AM05 run on SnGeTe [P4/nmm] finished: formation energy per atom = 0.04 eV/atom
GGA-PBEsol run on WPt3Zn2 intermetallic [P4/mmm] finished: formation energy per atom = -0.46 eV/atom
GGA-PBEsol run on Au5Cu [P4/mmm] finished: formation energy per atom = -0.02 eV/atom
GGA-PBEsol run on MgAl2Te4 (magnesium aluminum telluride) [I-4] finished: formation energy per atom = -0.53 eV/atom
DFT-LDA run on RbLi2CuSe2 [I4mm] (remark: doubtful: it includes the strain energy of another functional's geometry) finished: formation energy per atom = -0.92 eV/atom
GGA-PBEsol run on Au2TiAl intermetallic [Fm-3m] finished: formation energy per atom = -0.48 eV/atom
r²SCAN run on ordered In0.6Al0.4P [R3m] finished: formation energy per atom = -0.49 eV/atom
GGA-PBEsol run on Sr2Mg2ZnAg3Si4 [Cm] finished: formation energy per atom = -0.26 eV/atom
r²SCAN run on K2RhO2F [P-3m1] finished: formation energy per atom = -1.78 eV/atom
GGA-PBEsol run on CaRuPdIn intermetallic [F-43m] finished: formation energy per atom = -0.18 eV/atom
GGA-PBEsol run on HgZnSSe [R3m] finished: formation energy per atom = -0.42 eV/atom
DFT-LDA run on PdAl4Si [I41/amd] (remark: doubtful: it includes the strain energy of another functional's geometry) finished: formation energy per atom = -0.35 eV/atom
r²SCAN run on CsRbHOBr [Cm] finished: formation energy per atom = -1.66 eV/atom
r²SCAN run on Ag2InAlTe2Se2 [P1] finished: formation energy per atom = -0.51 eV/atom
r²SCAN run on Rb2AuCl (rubidium gold chloride) [P4/mmm] finished: formation energy per atom = -1.25 eV/atom
SevenNet-l3i5 (machine-learned potential) run on MgLa2TiO6 (magnesium lanthanum titanium oxide) [R-3] finished: formation energy per atom = -3.27 eV/atom
GGA-PBEsol run on ordered Mg0.5Zn0.5O [R-3m] finished: formation energy per atom = -2.08 eV/atom
LAK run on LuFeO3 (lutetium iron oxide) [R-3c] (remark: doubtful: it includes the strain energy of another functional's geometry) finished: formation energy per atom = -2.73 eV/atom
SOGGA run on PbMn2O6 [P-31m] (remark: not the ground state) finished: formation energy per atom = -1.47 eV/atom
PET-OMAD-S+D3(BJ) (machine-learned potential) run on NaICl2 [P6_3/mmc] finished: formation energy per atom = -1.18 eV/atom
GGA-PBEsol run on Zn5CdS2Se4 [P1] finished: formation energy per atom = -0.69 eV/atom
SOGGA run on Ga3Al2P4N [R3m] finished: formation energy per atom = -0.31 eV/atom
HSE run on TiNi5Sb (titanium nickel antimonide) [P4/mmm] finished: formation energy per atom = -0.26 eV/atom
GGA-PBEsol run on ScInGa2N4 [Cm] finished: formation energy per atom = -0.49 eV/atom